Calculations on ordered Hg0.4Cd0.4Zn0.2Te (space group I-4m2, #119) with TASK yield a calculated difference between the minimum direct gap and the fundamental gap with the TASK functional of 0.00 eV.

Calculations on FeCaF5 (space group P21/c, #14) with r²SCAN yield a ρ_calc of 3.20 g/cc, an energy relative to competing phases of 16 meV per atom and an energy of cohesion of 4.89 eV/atom. In the lab, it shows a density of 3.22 g/cm³.

With r2SCAN+U, we obtain for LaMoO3 (space group Pnma) (temperature: 300, grain: 20) (remark: without scattering by spins) a lattice thermal conductivity along the most conductive direction at 300 K (BTE, r2SCAN+U) of 5.44 W m⁻¹ K⁻¹, an orientation-averaged κph at 300 K with all elements monoisotopic (Boltzmann transport, r2SCAN with a Hubbard U correction) of 5.33 W m⁻¹ K⁻¹, a r2SCAN+U phonon thermal conductivity in the a direction at 300 K from Boltzmann transport theory of 5.32 W m⁻¹ K⁻¹, a b-axis κL at 300 K from the phonon BTE with r2SCAN+U of 5.08 W m⁻¹ K⁻¹ and a r²SCAN+U Boltzmann transport lattice thermal conductivity κ_lat along [001] at 300 K of 5.44 W m⁻¹ K⁻¹.

Calculations on WLi2S4 (space group I-42m, #121) with PBEsol, with the gap widened to HSE06's yield an ε∞ (scissor-corrected to the HSE06 gap) of 4.0 and a static permittivity εs (HSE06-corrected band gap) of 5.2.

Calculations on tristrontium tungstate (Sr3WO6) (space group P21/c, #14) with HSE06 yield a magnetic moment per atom of 0.00 Bohr magnetons per atom.

With PBEsol, we obtain for LiCu2Ge (space group Fm-3m) a compression modulus of 105 GPa.

With r2SCAN, with independent particles, we obtain for Tb2CoOs3 (space group R-3m) an Im(ñ) of the film at 193 nm of 2.10, a n_film(193 nm) of 1.55 and a thickness giving an optical density (OD) of 3 at a wavelength of 193 nm of 52 nm.

Calculations on GaZnPS (space group R3m, #160) with AMSET without the carriers' screening of phonons (r2SCAN's bands fitted to HSE06's, with spin-orbit coupling) yield a μh (AMSET, 600 K) of 34 cm² V⁻¹ s⁻¹, a (S²σ)_max for hole doping (AMSET, T = 600 K) of 17.0 μW/(cm K²), a Seebeck coefficient calculated with AMSET at 600 K and a hole concentration of 10¹⁹ cm⁻³ of 387 μV K⁻¹, a peak p-type ZT at 600 K with an assumed lattice thermal conductivity of 0.61, an AMSET hole mobility along the second-best axis at 600 K of 47 cm² V⁻¹ s⁻¹ and an inverse hole lifetime due to polar phonons in the impurity-free crystal at 600 K of 90.1 per ps.